Simulation summary

formula	system	functional	remark	result
freestanding ZrO₂ membrane with (110) faces and 8 cation layers, derived from the tetragonal P42/nmc polymorph	indexed on a 3.6 × 3.6 × 5.2 Å cell, with 2 × (O replaced by 2 F) on each face per 26 Å² cell	HSE06 on r2SCAN+rVV10 geometries	not checked against measurements; the bare film is only metastable; it may have no barrier to the lower form; only metastable	energy change from the bare film (per O replaced by 2 F, taking up HF and giving off H2O, negative if favorable) -2.534 eV; change in ionisation energy from the bare film (from the bulk band edge, mean of both faces) 0.09 eV
freestanding Hf₀.₅Zr₀.₅O₂ membrane with (110) faces and 6 cation layers, derived from the tetragonal P42/nmc polymorph	indexed on a 3.6 × 3.6 × 5.2 Å cell, Hf and Zr in alternate planes, with 1 NH3 taken up on each face per 26 Å² cell	r2SCAN on r2SCAN+rVV10 geometries	not checked against measurements; the bare film is only metastable; it may have no barrier to the lower form; only metastable	energy change from the bare film (per NH3 taken up, negative if favorable) -1.148 eV
slab model of the orthorhombic Pca21 HfO₂ (011) surface (free-standing, 6 cation layers)	polar axis c, with 3 H2O taken up on each face and 1 × (H⁺ taken off on the positive face and H⁺ added on the negative face) per 37 Å² cell	r2SCAN+rVV10	not checked against measurements; the bare film is only metastable	energy change from the bare film (per cell, taking up H2O, negative if favorable) -10.758 eV